First-principles data

Calculations on CaSO4 [Pmn21] with r²SCAN+rVV10 yield a bulk modulus K of 68 GPa. Experiment gives CaSO4 (orthorhombic, Cmcm) a bulk modulus of 52.2 GPa (single crystal, 298 K, Reuss value from single-crystal elastic constants).
With r2SCAN, we obtain for OsRuZrSi [P4/nmm] a bulk modulus K of 248 GPa.
With r2SCAN, we obtain for NaSbSe2 [C2/c] a bulk modulus K of 23 GPa.
Calculations on Mo2BeO4 [Ima2] with r²SCAN+U yield a bulk modulus K of 184 GPa.
With r2SCAN, we obtain for WTi4SiB2 [I4/mcm] a bulk modulus K of 183 GPa.
With r²SCAN+rVV10, we obtain for Bi5Y6Te7 [Pmm2] a bulk modulus K of 63 GPa.
Calculations on ordered Cd0.5Zn0.5Sb2 [P41] with r2SCAN yield a bulk modulus K of 41 GPa.
Calculations on HfMo2O8 [Pmn21] with r²SCAN+rVV10 yield a bulk modulus K of 63 GPa.